With r²SCAN+U, we obtain for Mn2CrO6 (space group P1) a magnetic moment of 0.56 μB/atom.
With DFT (r2SCAN), we obtain for Co6H (space group C2/m) a magnetic moment of 1.56 μB/atom.
With DFT (r2SCAN), we obtain for RbTlBr3 (space group C2/m) a magnetic moment of 0.00 μB/atom.
With DFT (r2SCAN), we obtain for CdMn3S4 (space group Pmn21) (remark: the magnetic order is undecided) a magnetic moment of 0.00 μB/atom.
With DFT (PBE), we obtain for Mg2FeCo3 (space group P63/mmc) a magnetic moment of 1.04 μB/atom.
With DFT (PBE), we obtain for IrPSe (space group Pca21) a magnetic moment of 0.00 μB/atom.
With DFT (PBE), we obtain for Ba3VTe4Br (space group I4/mcm) a magnetic moment of 0.22 μB/atom.
With r²SCAN+rVV10, we obtain for V6Ni16Si7 (space group Fm-3m) (remark: the magnetic order is undecided) a magnetic moment of 0.12 μB/atom.
With DFT (PBE), we obtain for TaRuSi (space group Ima2) a magnetic moment of 0.00 μB/atom.
With DFT (r2SCAN), we obtain for Ca6PbSn2 (space group P-3m1) a magnetic moment of 0.00 μB/atom.
Calculations on Cs2GeS4 (space group C2/m) with r²SCAN+rVV10 yield a magnetic moment of 0.00 μB/atom.
With r²SCAN+U, we obtain for Mn19O20 (space group I222) a magnetic moment of 0.08 μB/atom.
With DFT (PBE), we obtain for Sn2(BO3)Br (space group P321) a magnetic moment of 0.00 μB/atom.
Calculations on Gd3TlN (space group Pm-3m) with DFT (r2SCAN) yield a magnetic moment of 4.39 μB/atom.
Calculations on Na3Ni11Co3O28 (space group P1) with r²SCAN+rVV10 (remark: the magnetic order is undecided) yield a magnetic moment of 0.01 μB/atom.
Calculations on ReGaSi (space group I4mm) with DFT (r2SCAN) yield a magnetic moment of 0.00 μB/atom.
Calculations on Gd3GaO6 (space group Cmc21) with DFT (r2SCAN) yield a magnetic moment of 0.00 μB/atom.
Calculations on AgBiP2Se6 (space group P-31c) with r²SCAN+rVV10 yield a magnetic moment of 0.00 μB/atom.
Calculations on Ta3Co3B2P (space group P-6) with DFT (r2SCAN) yield a magnetic moment of 0.00 μB/atom.
With DFT (PBE), we obtain for Mn2Co4InSb (space group P4/mmm) a magnetic moment of 1.26 μB/atom.
Calculations on V4Zn5 (space group I4/mmm) with DFT (r2SCAN) yield a magnetic moment of 0.00 μB/atom.
Calculations on Ba2ScWO6 (space group I4/mmm) with r²SCAN+U yield a magnetic moment of 0.00 μB/atom.
Calculations on AgSbP2Se6 (space group P-31c) with r²SCAN+rVV10 yield a magnetic moment of 0.00 μB/atom.
With hybrid DFT (HSE06), we obtain for Ba2Lu2O5 (space group Cmcm) a magnetic moment of 0.00 μB/atom.